Computed values

[LC-ωPBE-D3(BJ)/SMD//B3LYP-D4 with no outer waters and a literature proton hydration energy] aqueous equilibrium [Ce(C2HO4)(H2O)8]³⁺ ⇌ [Ce(C2O4)(H2O)6]²⁺ + 2 H2O + H⁺, ligand, in any protonation state: oxalate (remark: the same calculation in ωB97M-V/SMD missed its lab check; the method's mean absolute error on like measurements is 4.1 log units): pKa value at 25 °C = -13.1
[r²SCAN-D4/SMD//B3LYP-D4 with no outer waters and a literature proton hydration energy] [Sc(SO4)(H2O)5]⁺ + H2O ⇌ [Sc(SO4)(OH)(H2O)5] + H⁺ (aq), ligand, in any protonation state: sulfate (remark: the same calculation in ωB97M-V/SMD missed its lab check; the method's mean absolute error on like measurements is 4.0 log units): pKa value at 25 °C = 6.1
[ωB97M-V/SMD//B3LYP-D4 with no outer waters and a literature proton hydration energy] acid dissociation [Mn(C2H7O7P2)(H2O)4]⁺ ⇌ [Mn(C2H6O7P2)(H2O)4] + H⁺ in water, ligand, in any protonation state: 1-hydroxyethane-1,1-diphosphonate (remark: this method missed its lab check; the method's mean absolute error on like measurements is 4.1 log units): pKa value at 25 °C = -3.3, standard reaction Gibbs energy at 25 °C = -18.9 kJ/mol
[r²SCAN-D4/SMD//B3LYP-D4 with no outer waters and a literature proton hydration energy] deprotonation of [Sn(C2H3O2)(OH)3(H2O)2] to [Sn(C2H3O2)(OH)4(H2O)]⁻ and H⁺ in aqueous solution, ligand, in any protonation state: acetate (remark: the same calculation in ωB97M-V/SMD missed its lab check; the method's mean absolute error on like measurements is 4.0 log units): pKa value at 25 °C = 3.6
[ωB97M-V/C-PCM//B3LYP-D4 with no outer waters and a literature proton hydration energy] acid dissociation [Pd(CH3N5)(OH)(H2O)2]⁺ ⇌ [Pd(CH2N5)(OH)(H2O)2] + H⁺ in water, ligand, in any protonation state: 5-aminotetrazolate (remark: the same calculation in ωB97M-V/SMD missed its lab check): pKa value at 25 °C = 1.2
[r²SCAN-D4/SMD//B3LYP-D4 with no outer waters and a literature proton hydration energy] reaction [Ce(C2H5NO2)(OH)(H2O)5]³⁺ ⇌ [CeO(C2H5NO2)(H2O)5]²⁺ + H⁺ in aqueous solution, ligand, in any protonation state: glycinate (remark: the same calculation in ωB97M-V/SMD missed its lab check; the method's mean absolute error on like measurements is 4.0 log units): pKa value at 25 °C = 1.9
[ωB97M-V/C-PCM//B3LYP-D4 with no outer waters and a literature proton hydration energy] the aqueous equilibrium [Ru(C2H4NO2)(H2O)4]⁺ ⇌ [Ru(C2H4NO2)(OH)(H2O)3] + H⁺, ligand, in any protonation state: glycinate (remark: the same calculation in ωB97M-V/SMD missed its lab check): pKa value at 25 °C = 11.4
[r²SCAN-D4/SMD//B3LYP-D4 with 12 explicit outer waters] proton dissociation step [Ni(C3H4N2)2(H2O)4]^2+ <=> [Ni(C3H4N2)2(OH)(H2O)3]^+ + H^+ in water, ligand, in any protonation state: imidazole (remark: the same calculation in ωB97M-V/SMD missed its lab check; the method's mean absolute error on like measurements is 2.6 log units): pKa value at 25 °C = 6.5